Computed values

- WTiN in P31m: GGA-PBE elastic stiffness c33 448.6 GPa, elastic stiffness c44 152.3 GPa
- SnBrI in P3m1: rev-vdW-DF2 elastic stiffness c33 19.36 GPa, elastic stiffness c44 7.36 GPa
- 2H-silicon carbide: optB88-vdW elastic stiffness c33 538.6 GPa, elastic stiffness c44 154.2 GPa, Poisson's ratio (Voigt–Reuss–Hill average) 0.157, H_V (empirical estimate) 28.43 GPa, v_L (polycrystal) 12.09 km/s, polycrystalline transverse sound velocity 7.710 km/s [lab value: SiC (phase not stated): Poisson's ratio = 0.16 (engineering ceramic), Vickers hardness = 2600 kgf/mm², longitudinal speed of sound = 13.06 km/s (approximate), transverse speed of sound = 7.27 km/s (approximate)]
- WZ aluminum arsenide, keeping the GaAs lattice: GGA-PBEsol elastic stiffness c33 151.0 GPa, elastic stiffness c44 30.65 GPa